Computed values

Calculations on hexagonal Cu3YZn2 (P6/mmm) with r2SCAN yield an electric field gradient (EFG) V_zz at zinc nuclei of -4.65 ×10²¹ V/m², a η_Q(Zn) of 0.00, a magnitude of e²qQ/h at the Zn site of 13.7 MHz and a max. NQR freq. (Zn) of 4.12 MHz.